Calculated properties

TaRhSr4O8 (space group Cmmm) by r²SCAN + SOC => valence spin splitting 0.00 meV, valence spin splitting coefficient α 0.00 eV Å, conduction spin splitting 0.00 meV, conduction spin splitting coefficient α 0.00 eV Å
AgIrBa6 (space group P-31c) by r2SCAN => states at Fermi level with spin-orbit coupling 0.74 per eV per atom
C10H10F6O (space group P-1) by r²SCAN+rVV10 => energy above hull 284 meV/atom, cohesive energy 4.64 eV/atom, density 1.77 g/cm³
U2PuN3 (space group Immm) by r2SCAN => states at the Fermi level 0.63 per eV per atom
Co2MgCaGe2 (space group P-3m1) by r2SCAN => resistivity times mean free path along worst axis 124 ×10⁻¹⁶ Ω m²
AlCaSr (space group Cmcm) by r2SCAN => electrons per atom (filled shells, Al 3p) 3.0, band centre from the Fermi level (filled shells, Al 3p) -1.57 eV
C3H7CoNO7 (space group P2_12_12_1) by r²SCAN+U+rVV10 => bulk over shear modulus 1.39, longitudinal sound speed 4.57 km/s, transverse sound speed 2.77 km/s, mean sound speed 3.06 km/s, Debye temperature 424 K, minimum lattice thermal conductivity 1.2 W/(m K)
TaHfN2 (space group Pbcm) by r2SCAN => width of hyperbolic range 0.58 eV, mean interband ε2 from 800 to 2500 nm 16